Calculated properties

r²SCAN predicts that AlN (wurtzite), Y content 33.3% of cation sites (ε = -2% (biaxial), (0001) film, Al32Y16N48 SQS supercell, collective wurtzite-to-wurtzite inversion via the layered-hexagonal geometry) has a half of the polarisation reversal 2P_s along the c-axis of 117.3 μC cm⁻².
harmonic transition-state theory on optB88-vdW//rev-vdW-DF2 predicts that the reaction Ni(tmeda)Cl2* → NiCl2* + tmeda* on Ni/Si-terminated NiSi(111) precovered with 2.6 N(CH3)2 per nm² (1.54 nm² cell, tmeda: tetramethylethylenediamine) (remark: the same calculation in rev-vdW-DF2 missed its lab check on clean surfaces' barriers; an adsorbed state may be short-lived; the path may rise further; only an estimate, as no saddle converged; may be too fast, as any rise to the separated fragments isn't counted) has a log10 of the forward rate constant in s⁻¹ at 200 °C of 11.1, a log10 of the forward rate constant in s⁻¹ at 300 °C of 11.3 and a log10 of the forward rate constant in s⁻¹ at 400 °C of 11.4.
r2SCAN with semicore states gives an O atom (bonded to 2 In and 2 Zn at 1.97 to 2.27 Å) in indium zinc oxide (amorphous, 1 In per 2 Zn) (melt-quench model no. 3, without defects) (remark: such values missed their lab check; a learned potential made the glass; the sign means little, as η is near 1) a ¹⁷O quadrupole coupling constant (C_Q) of 2.18 MHz.
rev-vdW-DF2 predicts that the reaction Ir(EtCp)(chd)* + H* → Ir(chd)* + EtCpH* on Ir(211) (EtCpH: 1-ethylcyclopentadiene, chd: 1,3-cyclohexadiene) (remark: this method puts whole depositions too far uphill; an adsorbate's ring lies on the surface, and has nearly left its metal) has a ΔE_rxn (species adsorbed separately) of -1.08 eV.
HISS predicts that regular Si-Si bond + 2 H, near the SiO2/Si0.5Ge0.5(001) interface (Si0.5Ge0.5 strained to Si) (z = 1.6 Å into Si0.5Ge0.5, with z = 0 at interface 1) (remark: one site in one model; one charge is only metastable; the passivant doesn't stay bonded at the defect; includes a wider rearrangement of the stack; its depth differs with its charge; the same calculation in HSE06 missed its lab check) has an energy of the +2/0 transition level relative to the valence-band edge of Si0.5Ge0.5 of -1.12 eV.
LAK on r2SCAN geometries predicts that cubic SrTiO3 (Pm-3m) with a 1.23% H fraction on the O sublattice (6.2×10²⁰ cm⁻³) (periodic dopants in charge state q = 0, undoped lattice parameters from r2SCAN, w/o SOC) (remark: the same calculation in HSE06 missed its lab check) has an optical effective mass of the undoped host in the rigid-band approximation at the same electron concentration of 0.748 mₑ and a bare plasma frequency ωp of the pristine host under rigid-band n-type doping to the same carrier density of 1.07 eV.
PBEsol ΔSCF on r2SCAN+rVV10 geometries predicts that a surface Hf atom (bonded to 3 O and 3 F, and to As of the adsorbate; 2.7 Å below the adsorbate-free surface's top heavy atom) beside intact adsorbed AsH3 on amorphous HfO2 with 6.7 F atoms/nm² (coverage 0.84 × 10¹⁴ cm⁻²) (remark: its lab check passed, but had no case like this; one small patch, and a learned potential made the glass; the surface is metastable, as it has a lower form; a bond of the surface opens; less sure for a transition metal in a compound) has a Hf 4f7/2 core-level shift with respect to the substrate line of 0.58 eV.
LAK on r2SCAN geometries gives a Ga atom (bonded to 4 O; 3.72 Å from the defect) at an O vacancy (charge +2; the missing O was bonded to 1 In and 2 Ga; nearest metals Ga at 2.0 Å, Ga at 2.3 Å, In at 2.5 Å, Ga at 2.9 Å and Ga at 3.1 Å) in indium gallium oxide (amorphous, 1 In per 2 Ga) (remark: such values missed their lab check; a learned potential made the glass) a ⁷¹Ga NMR quadrupolar coupling parameter C_Q of -29.1 MHz.
HISS predicts that the P_C–H complex near the interface between SiO2 and the polar faces of 4H-SiC (3.8 Å deep in 4H-SiC, interface 1, Si-face (0001) 4H-SiC/SiO2) (remark: one site in one model; the passivant doesn't stay bonded at the defect; not checked against measurements) has a dissociation energy for release of a free H atom, defect charge q = 0 in both initial and final states of 1.86 eV, an energy gained on binding a free H atom with the Fermi level at the top of the 4H-SiC valence band of 1.65 eV, a binding energy with respect to free atomic hydrogen for a mid-gap Fermi level in 4H-SiC (positive means favourable) of 0.11 eV and an energy released on binding a free H atom with the Fermi level at the bottom of the 4H-SiC conduction band of 1.86 eV.
r²SCAN predicts that the V_C–O_C center in 4H-CSi (hk configuration on the C sublattice, M = 0 μB (q = 0) and 1 μB (q = -1), metastable geometry in the 0 charge state) has a ΔQ (0/-1) of 1.00 amu^½ Å and a largest atom displacement on changing charge state, 0/-1 of 0.08 Å.
RPBE on r2SCAN geometries predicts that Au at an Zr site in a-Ru50Zr50 (average over sites) (remark: not checked against measurements; a learned potential made the glass; some hops end in hardly any well; only 1 site gave a value; sites were chosen for an easy hop of the host's atom) has a ΔE‡ for the hop into a neighboring Zr vacancy of 0.46 eV.
TASK on r2SCAN+rVV10 geometries predicts that substitutionally doped 2H-MoTe2 (P63/mmc, Ta on Mo, site fraction 12.5%, N_Ta = 1.6×10²¹ cm⁻³) (layered bulk, periodic dopants (q = 0), undoped r2SCAN+rVV10 cell, w/o SOC) (remark: not checked against measurements) has a net magnetisation per impurity atom of 0.39 μ_B.
rev-vdW-DF2 gives the reaction AlH2(N(CH3)3)* → AlH(N(CH3)3)* + H* on Al/Ru-terminated RuAl(110) (remark: this method missed its lab check) an Ea from the adsorbed reactant of 0.02 eV.
r²SCAN gives intermetallic TaAl3 (I4/mmm) (D0₂₂, uniaxial deformation normal to (110) with the transverse lattice clamped) an interatomic distance of the most elongated Ta-Al neighbor pair at 0% strain in tension of 2.710 Å, an interatomic distance of the most elongated Ta-Al neighbor pair at 1.2% strain in tension of 2.743 Å, an interatomic distance of the most elongated Ta-Al neighbor pair at 3% strain in tension of 2.792 Å, an interatomic distance of the most elongated Ta-Al neighbor pair at 6% strain in tension of 2.873 Å, an interatomic distance of the most elongated Ta-Al neighbor pair at 9% strain in tension of 2.954 Å and an interatomic distance of the most elongated Ta-Al neighbor pair at 12% strain in tension of 3.036 Å.
r²SCAN gives Mn_Al in titanium aluminum nitride Ti2AlN (P63/mmc) a q_Bader(Mn) of -0.78 e, a Mn site moment, m(Mn) of 3.73 μ_B, a trace of the relaxation volume tensor of 1.0 Å³, a d_min(Mn-Ti) of 2.84 Å and a d_min(Mn-Al) of 2.93 Å.
r²SCAN gives a Ga atom (neighbours O at 1.79, 1.83 and 1.83 Å; H at 1.76 Å; nearest metal Ga at 3.16 Å; 1.76 Å from the defect) at an O vacancy holding one H (charge +1; as H on metal; the missing O was bonded to 3 Ga; nearest metals Ga at 1.8 Å, Ga at 2.0 Å, Ga at 2.5 Å, Ga at 3.4 Å and In at 3.6 Å) in amorphous In-Ga-Zn-O (In:Ga:Zn = 1:4:1) (remark: such values missed their lab check; a learned potential made the glass) a ⁷¹Ga NMR quadrupolar coupling parameter C_Q of 22.5 MHz and an asymmetry ηQ of the quadrupole coupling tensor of 0.40.